Compound & Space group & Case & Functional & Remark & Result \\
\hline
In2Sn5Ir4Te6 & P1 & - & DFT-r2SCAN & - & E_form -0.37 eV per atom \\
α-Cs2CdI4 & P21/m & - & r²SCAN+rVV10 & - & net magnetic moment μ 0.00 μ_B/atom \\
LiCo2Si & Fm-3m & spin-orbit: if heavy & DFT-r2SCAN & - & phonon-limited resistivity at 300 K along the most conductive direction (r2SCAN, with any spin-orbit correction) 3.63 micro-ohm cm; maximum-to-minimum directional resistivity ratio from r2SCAN with any spin-orbit coupling correction 1.00; phonon-limited resistivity at 77 K from the Ziman formula (r2SCAN, including any spin-orbit correction) 0.30 micro-ohm cm; (1/ρ)(dρ/dT) of the phonon-limited resistivity at 300 K in r2SCAN with any SOC correction 0.415 % per K; r2SCAN Drude scattering time τ of electrons at 300 K, including any SOC correction 41.1 fs; plasma frequency (r2SCAN, with any SOC correction) 5.72 eV \\
delafossite AlCuO2 & R-3m & temperature: 300, mass of: Cu, mass: 27.0 & Boltzmann equation in r²SCAN, with Cu's mass set to 27 & - & directionally averaged κL at 300 K from the r2SCAN phonon BTE with one element's mass altered 66.86 W/mK; lattice thermal conductivity along the most conductive direction at 300 K (BTE, r2SCAN, atomic mass of one element changed) 82.93 W/mK; lattice thermal conductivity along the least conductive direction at 300 K (BTE, r2SCAN, one element's atomic mass modified) 58.83 W/mK; lattice thermal conductivity anisotropy κ_max/κ_min at 300 K with one element's mass changed (BTE, r2SCAN) 1.41; orientationally averaged lattice thermal conductivity κl at 300 K with monoisotopic elements and mass substitution on one species (Peierls–Boltzmann equation, r2SCAN) 67.39 W/mK; mean fractional linewidth ⟨Γ/ω⟩ at T = 300 K from the phonon BTE (r2SCAN, one element assigned a different mass) 1.38 % \\
CdHg2K2S4 & Pbcn & - & DFT-HSE06 & - & calculated minimum direct band gap 2.97 eV \\
Mg18LuLiSe16S4 & P4/mmm & - & r²SCAN with independent particles and G0W0's gap, where absorption reaches 1 per μm & 0.67 eV above the gap & photon energy at which the absorption coefficient reaches 1 μm⁻¹ 4.35 eV \\
BeIr & Pm-3m & - & DFT-r2SCAN & - & E_form -0.58 eV per atom \\
Zn4Na3K7Ge4S17 & P-43m & - & DFT-HSE06 & - & net magnetic moment μ 0.00 μ_B/atom \\
In2MgGeN4 & I-4 & - & r²SCAN+rVV10 & - & bulk elastic modulus 154 GPa \\
Ba3Y2Ge2Se4 & R-3m & - & r²SCAN+rVV10 & - & median-to-maximum ratio of the plasma frequencies along the three principal axes 1; flat-surface solar absorptance 63 %; luminous transmittance in daylight (200 nm film) 0.00 %; quasi-static Q_LSPR (−ε1/ε2) at 555 nm 0.00; reflectivity R(λ = 555 nm) 23 %; variation of reflectance R with polarisation at 555 nm 6 points \\
(1 0 2)-oriented RhCoHf2Sb2 surface & I-42d & spin-unpolarized & DFT-r2SCAN & - & IP 4.12 eV \\
ordered Mg0.5Hg0.25Zn0.25Te & I-4 & - & r²SCAN+rVV10 & - & bulk elastic modulus 43 GPa \\